{"compound": "As2SeTe2", "space_group": "C2/m", "method": "PET-OMat-S+D3(BJ) (machine-learned potential)", "E_form [eV per atom]": 0.00}
{"compound": "SiIn", "space_group": "Pm-3m", "method": "DFT (PBE)", "E_form [eV per atom]": 0.50}
{"compound": "LuAl2N3", "space_group": "Immm", "method": "MACE-MPA-0 (machine-learned potential)", "E_form [eV per atom]": -1.32}
{"compound": "Mo2N", "space_group": "R-3m", "method": "TPSS", "remark": "doubtful: it includes the strain energy of another functional's geometry", "E_form [eV per atom]": -0.26, "experiment": "Mo2N (phase not stated): formation enthalpy = -19.5 kcal/mol (298 K)"}